1. tetragonal Sn₄V [#121], +2% uniaxial strain along [100], other dimensions held: DFT (r2SCAN) density of states within about 0.4 eV of the Fermi level 0.401 states/eV per atom
2. tetragonal Fe₃Pd₃Pt₂ [#115], on the lattice of Fe3Pt2Ni3: revTPSS density of states within about 0.2 eV of the Fermi level 0.814 states/eV per atom, spin polarisation near the Fermi level -36.58 %, largest spin moment on one atom 2.909 μB
3. tetragonal Fe₂RhZr₃ [#123]: SevenNet-l3i5 (machine-learned potential) volume 16.6 Å³/atom
4. orthorhombic BiLiMg [#63]: r2SCAN+rVV10 density 5.274 g/cm³, mean distance to the nearest neighbour 2.954 Å, lattice constant a 3.312 Å, lattice constant b 15.72 Å, lattice constant c 5.811 Å, mean distance from the Mg site to its 10 nearest neighbours 3.282 Å
5. tetragonal CrRh₅ [#123], -1.2% uniaxial strain along [100]: MS-B86bl density of states within about 0.2 eV of the Fermi level 1.044 states/eV per atom, energy relative to the unstrained cell 3.178 meV/atom, uniaxial stress, positive in tension -6.139 GPa
6. trigonal BeGeNa₂Sb₂ [#156]: DFT (PBEsol) (remark: doubtful) hole mass (harmonic mean over directions) 0.473 m_e
7. Pd7In [I4/mmm], -4.5% uniaxial strain along [001]: MS-B86bl density of states within about 0.2 eV of the Fermi level 1.267 states/eV per atom
8. tetragonal NiPt₃ [#123], +1.6% uniaxial strain along [001]: DFT (r2SCAN) net magnetic moment 0.50 μB/atom
9. cubic FeGaMnMo [#215]: MACE-MPA-0 (machine-learned potential) (remark: without LO-TO splitting) highest zone-center phonon frequency 276 cm-1
10. rhombohedral Al₆As₅P [#146]: DFT (r2SCAN) calculated band gap 2.13 eV
11. trigonal AuBi₂Pt [#164]: hybrid DFT (HSE06) volume 24.3 Å³/atom
12. Co2PtCu8 [C2/m]: DFT (r2SCAN) density of states within about 0.4 eV of the Fermi level 0.473 states/eV per atom, spin polarisation near the Fermi level -37.29 %, largest spin moment on one atom 1.936 μB